With HSE06 with spin-orbit coupling where it matters, over all directions, we obtain for orthorhombic diindium triselenide (space group Cmc21, #36) (carriers: electrons) a mean electron effective mass of 0.28 m_e. As measured, In2Se3 (phase not stated) has an electron mass of 0.24 m_e.